At the PBE0-D3(BJ)/SMD//B3LYP-D4 with no outer waters and a literature proton hydration energy level, the proton dissociation step [MoCl(H₂O)₅]^2+ <=> [MoCl(OH)(H₂O)₄]^+ + H^+ in water (remark: the same calculation in ωB97M-V/SMD missed its lab check; the method's mean absolute error on like measurements is 4.1 log units) shows a pKa at 25 °C of 1.4.
At the PBEsol on r²SCAN+rVV10 geometries level, perovskite SrTiO3 with 1 Zr for Ti in 4 formula units ((001) film at 0% biaxial strain, space group P1, pseudocubic axes a ≤ b) (remark: not checked against measurements; for one orientation of the dopants) shows a mean Born effective charge of Ti along a of 6.52 e, a mean Born effective charge of Ti along b of 6.53 e, a mean Born effective charge of Ti along c of 6.27 e, a mean Born effective charge of O along a of -3.00 e, a mean Born effective charge of O along b of -3.01 e and a mean Born effective charge of O along c of -2.98 e.
At the r²SCAN on HSE06 geometries level, a vacancy of Zr in monoclinic ZrO2 [P21/c] (charge -1, spin 1/2, about C1 symmetry, nucleus: Zr with 7 O at 2.03 to 2.29 Å, 3.13 Å from the atom with the most spin) (remark: the state is in doubt; the isotropic part lacks core polarization; in a test radical the isotropic part was over 25% off the all-electron value) shows an axial ⁹¹Zr hyperfine coupling b (A∥ = a + 2b) of -0.65 MHz.
At the PBEsol on rescaled r²SCAN geometries level, an isolated [100] wire in vacuum, 0.75 nm in diameter, of cubic Mo [Im-3m] (9 atoms per repeat) (remark: functionals differ widely on its moments) shows a largest atomic magnetic moment of 0.00 μB.